DFT results

LDA gives neutral antisite Mo on the Nb sublattice (site 1 of 2) in tetragonal TaNb2MoCo12 (I4mm, No. 107) (simulation box of 32 atoms) an electronic DOS in a window of about ±0.4 eV centered on the Fermi energy of 1.018 states/eV per atom.

vdW-DF3-opt2 predicts that trigonal BaSi2 (P-3m1) has an electronic DOS in a window of about ±0.4 eV centered on the Fermi energy of 0.330 states/eV per atom.

rev-vdW-DF2 gives In at the Zn position (next to 4 Al, 4 Ta and 4 Zn) in orthorhombic Ta2Zn3Al3 (Pmmm, No. 47) (1-in-12 replacement) an electronic DOS in a window of about ±0.4 eV centered on the Fermi energy of 0.372 states/eV per atom.

HSE gives tetragonal ScHf3Ir12 (P4/mmm, No. 123) an electronic DOS in a window of about ±0.4 eV centered on the Fermi energy of 0.599 states/eV per atom.

HSE06+D3(BJ) predicts that a neutral Sn vacancy in VSnS3Te (P3m1) (24-atom cell) has an electronic DOS in a window of about ±0.4 eV centered on the Fermi energy of 0.271 states/eV per atom, an electron spin polarization in an energy window around EF of 59.71 %, a net spin magnetic moment per cell of 2.08 Bohr magnetons and a maximum local spin moment of 1.660 Bohr magnetons.

rMS-RPBEl gives a neutral As interstitial in In3PAs2 (P-3m1) (24-atom cell) (remark: doubtful: a label or description may not fit the structure that was computed) an electronic DOS in a window of about ±0.4 eV centered on the Fermi energy of 0.362 states/eV per atom.

BEEF-vdW gives neutral antisite Mn on the Mg sublattice (next to 12 Mg) in hexagonal Mg14YMn (P-6m2, No. 187) (simulation box of 32 atoms) an electronic DOS in a window of about ±0.4 eV centered on the Fermi energy of 0.595 states/eV per atom, an electron spin polarization in an energy window around EF of -19.31 %, a net spin magnetic moment per cell of 12.1 Bohr magnetons and a maximum local spin moment of 3.897 Bohr magnetons.

r²SCAN predicts that a neutral Sc vacancy in Sc3TlB (Pm-3m) (35-atom cell) has an electronic DOS in a window of about ±0.4 eV centered on the Fermi energy of 0.856 states/eV per atom.

HSE gives a neutral I vacancy in Mo3Se3I (R-3) (28-atom cell) an electronic DOS in a window of about ±0.4 eV centered on the Fermi energy of 0.359 states/eV per atom.

r²SCAN+SOC gives As at the Sb position in hexagonal Sc4CuC2Sb (P-6m2, No. 187) (1-in-4 replacement) an electronic DOS in a window of about ±0.4 eV centered on the Fermi energy of 0.492 states/eV per atom.

r²SCAN+SOC predicts that Sn at the Ge position in tetragonal Ti2Ge (I4/mmm, No. 139) (1-in-10 replacement) has an electronic DOS in a window of about ±0.4 eV centered on the Fermi energy of 0.936 states/eV per atom.

GGA-PBEsol gives a neutral Ti-on-P antisite in Ti5P3 (P63/mcm) (32-atom cell) an electronic DOS in a window of about ±0.4 eV centered on the Fermi energy of 0.840 states/eV per atom.